Computed values

[ωB97M-V//ωB97X-D3(BJ)] SiF2Br2⁺ → SiF2Br⁺ + Br (gas phase) (remark: not checked against measurements): ΔE of dissociation at 0 K = 1.45 eV
[ωB97M-V//ωB97X-D3(BJ)] gas-phase fragmentation of the InH3(C2H4)⁻ anion to InH3⁻ and neutral C2H4 (remark: not checked against measurements): ΔE of dissociation at 0 K = 0.28 eV
[ωB97M-V//ωB97X-D3(BJ)] the gas-phase dissociation PbH2⁺ (in loosely held pieces) → PbH⁺ + H (remark: not checked against measurements): ΔE of dissociation at 0 K = 2.69 eV
[ωB97M-V//ωB97X-D3(BJ)] the gas-phase dissociation SeHBr⁺ → SeBr⁺ + H (remark: not checked against measurements): ΔE of dissociation at 0 K = 2.84 eV
[ωB97M-V//ωB97X-D3(BJ)] dissociation of GaFCl⁻ into GaCl and F⁻ in the gas phase (remark: not checked against measurements): ΔE of dissociation at 0 K = 2.72 eV
[ωB97M-V//ωB97X-D3(BJ)] fragmentation pathway [WO(OH)2]⁺ → W(OH)2 + [O]⁺ (gas phase) (remark: not checked against measurements; a ground state's spin is unsure): ΔE of dissociation at 0 K = 13.20 eV
[ωB97M-V//ωB97X-D3(BJ)] the gas-phase dissociation Rh(Me-amd)(CO)2⁺ → Rh(Me-amd)(CO)⁺ + CO, Me-amd: N,N'-dimethylacetamidinato (remark: not checked against measurements): ΔE of dissociation at 0 K = 1.69 eV
[ωB97M-V//ωB97X-D3(BJ)] gas-phase fragmentation [MoH(CO)5]⁺ → [MoH(CO)4]⁺ + CO (remark: not checked against measurements; far from the other functionals): ΔE of dissociation at 0 K = 1.39 eV
[ωB97M-V//ωB97X-D3(BJ)] the gas-phase dissociation BH(NEt2)⁻ → B(NEt2) + H⁻ (remark: not checked against measurements; the ion is at best metastable): ΔE of dissociation at 0 K = 2.08 eV
[ωB97M-V//ωB97X-D3(BJ)] gas-phase fragmentation [Ru(CO)3(PF3)]⁺ → [Ru(CO)2(PF3)]⁺ + CO (remark: not checked against measurements; far from the other functionals): ΔE of dissociation at 0 K = 1.54 eV
[ωB97M-V//ωB97X-D3(BJ)] gas-phase dissociation Cu(allyl)⁺ → Cu⁺ + allyl (remark: not checked against measurements): ΔE of dissociation at 0 K = 2.24 eV
[ωB97M-V//ωB97X-D3(BJ)] the gas-phase dissociation TaF2(OH)⁻ → TaF2⁻ + OH (remark: not checked against measurements; a ground state's spin is unsure): ΔE of dissociation at 0 K = 4.60 eV
[ωB97M-V//ωB97X-D3(BJ)] gas-phase dissociation InMe2(OH2)⁺ → InMe(OH2)⁺ + CH3 (remark: not checked against measurements): ΔE of dissociation at 0 K = 2.85 eV
[ωB97M-V//ωB97X-D3(BJ)] the gas-phase dissociation IrO4⁺ → IrO3⁺ + O (remark: not checked against measurements; unsure, as CCSD(T) disagrees): ΔE of dissociation at 0 K = 2.29 eV
[ωB97M-V//ωB97X-D3(BJ)] gas-phase dissociation SiH3(SiMe3)⁺ → SiH2(SiMe3)⁺ + H (remark: not checked against measurements): ΔE of dissociation at 0 K = 2.13 eV
[ωB97M-V//ωB97X-D3(BJ)] gas-phase dissociation SeBr(NH2)⁻ (in loosely held pieces) → SeBr + NH2⁻ (remark: not checked against measurements): ΔE of dissociation at 0 K = 3.71 eV